Simulation summary

## epsilon-FeSi-type nickel monosilicide(0 0 1), 4.5 Å film
LDA results
work function φ: 4.87 eV
measured: NiSi (Pnma): work function 4.82 eV

## wurtzite cadmium monosulfide(10-10), 14.6 Å film
HSE06@PBE results
E_vac − E_CBM: 4.39 eV
measured: CdS (P63mc): electron affinity 4.5 eV (n-type)

## WC-type zirconium monotelluride
PBE results
mean Fermi speed: 2.729 10⁵ m/s

## K5CuSb2 [R-3m], Ge substituting for Sb, under +1.2% of biaxial strain in the (0001) plane (on the ordered crystal's own axes), 1 in 8
LDA results
total magnetic moment per cell: 1 μB
highest spin moment of any atom: 0.488 μB

## AsP [C2], sheet, 3 layers
PBE+rVV10L results
IP: 4.37 eV

## cubic ordered LiZnAs0.25P0.75 [P-43m], substitutional Ag on the Zn site, 1 in 8
LDA results
remark: doubtful
substitution energy: 0.83 eV

## CsYAg8 [C2/m]
LDA results
remark: doubtful
electronic density of states near the Fermi level (within about 0.2 eV): 0.371 states/eV per atom

## monoclinic ordered WS0.25Se1.75 [Pm], substitutional Bi on the Se site (site 6 of 7), 7.14% Bi
PBEsol results
remark: doubtful
total magnetic moment per cell: 0.249 μB
highest spin moment of any atom: 0.032 μB

## alpha-CsHF2 [I4/mcm], (100) surface, 6.1 Å film
PBEsol results
geometric slab thickness excluding atomic radii: 4.390 angstrom
shortest nearest-neighbor distance: 1.091 angstrom

## Hg2MgSTe2 [Imm2], (100) surface, 4.5 Å film
PBEsol results
⟨d_NN⟩: 2.586 angstrom
geometric slab thickness excluding atomic radii: 4.144 angstrom
shortest nearest-neighbor distance: 2.369 angstrom

## cinnabar cadmium(II) telluride(10-10) [P3121], 5.2 Å film
PBE+D3(BJ) results
IP: 5.33 eV
measured: CdTe (F-43m): ionisation energy 5.9 eV (sum of gap and electron affinity)

## rhombohedral AlBN2(11-20) [R3m], 7.1 Å film
PW91 results
E_vac − E_CBM: 2.84 eV